Simulation summary

galena (lead(II) sulfide) (Fm3̄m, cubic), Sn_S defect by r2SCAN+rVV10 => nearest-neighbour Sn–S distance, charge state +4 2.56 angstrom, distance of the Sn atom from the lattice site, charge +4 2.11 angstrom, nearest-neighbour Sn–Pb distance, charge state -1 2.97 angstrom, distance of the Sn atom from the lattice site, charge -1 0.00 angstrom, nearest-neighbour Sn–Pb distance, charge state -2 2.96 angstrom, distance of the Sn atom from the lattice site, charge -2 0.01 angstrom